We ran DFT-r2SCAN on TlKRb$_{2}$Cl$_{4}$ (R$\bar{3}$m) and found that its electronic permittivity is 3.08.

When pyrite-type PtP2 (Pa-3) is calculated with DFT-r2SCAN, the electronic permittivity is 17.25, the lowest optical vibration at Γ is 129 cm⁻¹ and the highest vibration at Γ, with the longitudinal shift is 508 cm⁻¹.

We ran DFT-r2SCAN on Pb$_{3}$RbO$_{3}$F$_{3}$ (R3) and found that its electronic permittivity is 4.85.

When BaSCNCl (P2$_{1}$/m) is calculated with DFT-HSE06, the electronic permittivity is 3.12, the lowest optical vibration at Γ is 58 cm⁻¹ and the highest vibration at Γ, with the longitudinal shift is 2198 cm⁻¹.

When Ba2ScO3F (I4mm) is calculated with DFT-r2SCAN, the electronic permittivity is 3.68, the lowest optical vibration at Γ is 84 cm⁻¹, the highest vibration at Γ, with the longitudinal shift is 601 cm⁻¹ and the mean frequency of the polar vibrations is 149 cm⁻¹.

When Na$_{2}$KB$_{3}$O$_{6}$ (Cc) is calculated with DFT-r2SCAN, the electronic permittivity is 2.35, the lowest optical vibration is 72 cm⁻¹, the highest vibration at Γ, with the longitudinal shift is 1567 cm⁻¹ and the polar coupling factor 1/ε∞ − 1/ε0 is 0.286.

We ran DFT-r2SCAN on TaRbF$_{6}$ (R$\bar{3}$) and found that its electronic permittivity is 2.13, its lowest optical vibration at Γ is 74 cm⁻¹ and its highest vibration at Γ, with the longitudinal shift is 686 cm⁻¹.

We ran DFT-r2SCAN on BeMg$_{4}$Si$_{10}$O$_{25}$ (Cc) and found that its electronic permittivity is 2.30, its lowest optical vibration at Γ is 33 cm⁻¹ and its highest vibration at Γ, with the longitudinal shift is 1269 cm⁻¹.

When M-YTaO4 (C2/c) is calculated with DFT-r2SCAN, the electronic permittivity is 4.31.

We ran DFT-r2SCAN on BiAgS$_{2}$ (R$\bar{3}$m) and found that its electronic permittivity is 14.64, its lowest optical vibration at Γ is 61 cm⁻¹ and its highest vibration at Γ, with the longitudinal shift is 253 cm⁻¹.

When BaGeF$_{6}$ (R$\bar{3}$m) is calculated with DFT-r2SCAN, the electronic permittivity is 2.25, the lowest optical vibration at Γ is -35 cm⁻¹ and the highest vibration at Γ, with the longitudinal shift is 653 cm⁻¹.

We ran DFT-HSE06 on MgHF (Cmmm) and found that its electronic permittivity is 2.47, its lowest optical vibration at Γ is 115 cm⁻¹ and its highest vibration at Γ, with the longitudinal shift is 1449 cm⁻¹.

When Be$_{4}$NaP$_{3}$ (R$\bar{3}$m) is calculated with DFT-r2SCAN, the electronic permittivity is 7.60.

When Ti$_{2}$BiKO$_{6}$ (C2/m) is calculated with DFT-HSE06, the electronic permittivity is 3.86, the lowest optical vibration at Γ is -98 cm⁻¹ and the highest vibration at Γ, with the longitudinal shift is 651 cm⁻¹.

We ran DFT-r2SCAN on ScLiO$_{2}$ (I4$_{1}$/amd) and found that its electronic permittivity is 3.94, its lowest optical vibration is 149 cm⁻¹, its highest vibration at Γ, with the longitudinal shift is 767 cm⁻¹, its largest principal refractive index is 1.99 and its largest principal Born charge of Sc is 3.96 e.

When Th$_{3}$SiP$_{8}$O$_{28}$ (P1) is calculated with DFT-r2SCAN, the electronic permittivity is 2.69, the lowest optical vibration at Γ is 37 cm⁻¹ and the highest vibration at Γ, with the longitudinal shift is 1293 cm⁻¹.